Q: What does a collision-limit estimate on ωB97M-V//PBE0-D3(BJ) give for the gas-phase reaction GaCl2(OSiMe3) → GaCl2 + OSiMe3 (remark: not checked against measurements)?
A: The log10 of an upper bound on the high-pressure rate constant in s⁻¹ at 200 °C is -27.5, the log10 of an upper bound on the high-pressure rate constant in s⁻¹ at 300 °C is -19.2 and the log10 of an upper bound on the high-pressure rate constant in s⁻¹ at 400 °C is -13.4.

Task: estimate the a collision-limit estimate on ωB97M(2)//PBE0-D3(BJ) result for the gas-phase reaction Cu(hfac)(PEt3) → Cu(hfac) + PEt3 (hfac: hexafluoroacetylacetonato) (remark: not checked against measurements).
Answer: log10 of an upper bound on the high-pressure rate constant in s⁻¹ at 200 °C -5.8, log10 of an upper bound on the high-pressure rate constant in s⁻¹ at 300 °C -1.5 and log10 of an upper bound on the high-pressure rate constant in s⁻¹ at 400 °C 1.6